DFT-PBEsol gives ordered GaSe0.5S0.5 (P2/m) (under uniaxial strain of +0.5% in the [010] direction) an orientationally averaged effective hole mass (harmonic average) of 0.555 m0, an energy difference ΔE with respect to the unstrained lattice of 0.120 meV atom⁻¹ and a σ_uniaxial (tensile > 0) of 0.389 GPa.
DFT-HSE06 gives CdHg2Se3 (F222) (remark: doubtful: it includes the strain energy of another functional's geometry) a ΔH_f of 0.00 eV per atom.
vdW-DF-cx predicts that TiRhAgAl (I-4m2) has a lowest ω_opt(Γ) (< 0 if imaginary) of 119.6 cm^-1.
PBEsol+DMFT predicts that CuRhI6 (C2/m) has a max. long-lived d moment (PM state) of 0.050 Bohr magnetons, a maximum instantaneous local moment of a d shell of 1.168 Bohr magnetons and a quasiparticle mass renormalization of 1.013.